DFT results

Task: estimate the HSE06 result for Fe2RuSr3O9 (space group P-3m1).
Answer: maximum atom-resolved spin moment 3.956 Bohr magnetons

Task: estimate the HSE06 result for MoTiS2Te2 (space group P-6m2) (+2.25% equibiaxial strain in (0001)).
Answer: maximum atom-resolved spin moment 0.071 Bohr magnetons

Q: What does PBE0 give for MnCdSe2 (space group Cm)?
A: The maximum atom-resolved spin moment is 4.468 Bohr magnetons.

Task: estimate the HSE06 result for CaMnCl5 (space group C2/c).
Answer: maximum atom-resolved spin moment 3.848 Bohr magnetons